Calculated properties

bare Cu2O(111), N atom (bonded to 2 C, and to Cu of the surface) of intact adsorbed pyridine, coverage 0.81 per nm² by r2SCAN on r2SCAN+rVV10 geometries (remark: another termination may be more stable; the surface is metastable, as it has a lower form; includes a rearrangement of the slab) -> Bader charge on N in the ground state -1.30 e
zincblende ZnSe, In–H complex (In_{Zn}–Hᵢ), charge 0, atom: Se with 3 Zn at 2.46 Å and 1 In at 2.84 Å, 2.8 Å from the defect by r2SCAN ΔSCF (remark: such values missed their lab check, which had only other elements) -> Se 3d core-electron binding energy shift (ΔCEBE) relative to the pristine lattice -0.06 eV, initial-state component of the selenium 3d XPS chemical shift, referenced to the defect-free host 0.05 eV, ΔEB(Se 3d) due to final-state effects (vs. the pristine host) -0.11 eV
GeTe in No. 160, (0001)-oriented surface, polar rhombohedral structure, 18.4 Å slab, relaxed in the 1×1 cell, cut between atomic planes 2.24 Å apart, with Ge outermost on one side and Te on the other, on the side cut with Ge outermost, for the outermost Ge atom by r2SCAN (remark: may depend on the slab's thickness) -> outward displacement from the ideal bulk position 0.15 Å, lateral displacement relative to the bulk-terminated position 0.00 Å, q_Bader 0.32 e, shortest germanium-tellurium distance 2.811 Å
Si-H bond of Si(SiH₃)₂(OH)-H, a model cluster for silicon, oxidized by aqueous H₂O₂ in the presence of HF, 3 further explicit waters, etchant at 1 mol/L, its parts already together, multistep oxidation by r2SCAN-D4/SMD//B3LYP-D4 (remark: this method missed its lab check) -> Gibbs free energy of the reactant complex relative to the separated reactants at 25 °C 10.9 kJ/mol, free energy of the adduct intermediate relative to the isolated reactants at 25 °C 63.0 kJ/mol, relative Gibbs free energy of transition state 2 vs. separated reactants, H–O bond forming, Si–H and O–O bonds breaking and 3 H transfers, at 25 °C 63.2 kJ/mol, ΔG of the product complex vs. separated reactants (25 °C) -425.8 kJ/mol
interstitial Cl in amorphous In-Zn oxide (In:Zn = 5:1) by HSE06 (remark: a learned potential made the glass; not checked against measurements; a lower hop is often missed; one hop doesn't show how mobile it is) -> site-to-site σ of the lowest single-hop barrier, Cl moving in charge state -1 0.75 eV
the reaction Ta(CH3)2(NH)Cl* → Ta(CH3)2Cl* + NH* on N-terminated ε-TaN(10-11) by r2SCAN+rVV10//rev-vdW-DF2 (remark: this method puts whole depositions too far uphill) -> ΔE of reaction with adsorbates at infinite separation 0.28 eV
the gas-phase abstraction SiH2Cl2 + Br → SiHCl2 + HBr by CCSD(T)//ωB97X-D3(BJ) -> ΔrH(298 K) 20.9 kJ/mol
an O vacancy with added N near the interface of amorphous ZrO2 on amorphous Al2O3, 0.1 Å into the amorphous Al2O3 from interface 1 by HSE06 (remark: one site in one model) -> net spin polarization N↑ − N↓ in charge state -1 0.00 Bohr magnetons, shortest bond length of the N atom, to Al, charge state -1 1.917 Å, atomic charge of N in the intrinsic atomic orbital basis, charge state -1 -1.03 e